Computed values

Calculations on a neutral H interstitial in ScAlCO (P63mc) (32-atom cell) with r2SCAN yield a theoretical widest band gap in the vicinity of the Fermi level of 1.287 eV and a theoretical energy gap between occupied and unoccupied states of 0.000 eV.

With LDA, we obtain for a sheet of Janus SnSSe (P3m1) (3 layers) (remark: doubtful) an ionisation energy of 5.95 eV.

With PBEsol, we obtain for a (11$\bar{2}$0) slab of GaScMgO$_{4}$ (R3m) (6.6 Å thick layer) an average nearest-neighbor distance ⟨d$_{NN}$⟩ of 1.924 angstrom, a z$_{max}$ − z$_{min}$ of the slab's atomic positions of 5.292 angstrom and a shortest interatomic distance of 1.850 angstrom.

Calculations on a (100) slab of tetragonal hafnium oxide (5.3 Å thick layer) with PBE yield an electron affinity χ of 1.94 eV. As measured, HfO2 (phase not stated) has an electron affinity of 2.7 eV.